{"compound": "2-atom Re cluster on the bare m-HfO2(-111) surface", "system": "most stable configuration found, no reaction with the surface", "method": "DFT (PBEsol)", "remark": "the same calculation in r2SCAN+rVV10 missed its lab check; rests on an intact structure that is metastable against reacting with the surface", "per-atom dissociation energy of the supported cluster into isolated adatoms [eV]": 1.59, "detachment energy of one atom to an isolated adatom [eV]": 3.19, "E_f/atom, referenced to the bulk metal [eV]": 4.48, "energy released per atom on forming the adsorbed cluster from free gas-phase atoms (positive if exothermic) [eV]": 4.31}
{"compound": "6-atom W cluster on CH3-terminated Si(111), with one CH3 per top-layer Si atom", "system": "most stable configuration found, no reaction with the surface", "method": "rev-vdW-DF2", "remark": "the same calculation in r2SCAN+rVV10 missed its lab check; the intact adatom is only metastable; rests on an intact structure that is metastable against reacting with the surface", "per-atom dissociation energy of the supported cluster into isolated adatoms [eV]": 4.85, "detachment energy of one atom to an isolated adatom [eV]": 6.29}